Computed values

crystal	symmetry	system	method	average distance from each atom to its closest neighbor [Å]	slab thickness between the outermost nuclei [Å]	shortest interatomic distance d_min [Å]
(100)-oriented Fe2ThCSi surface	Cmcm, orthorhombic	5.8 Å slab	GGA-PBEsol	2.047	3.937	1.747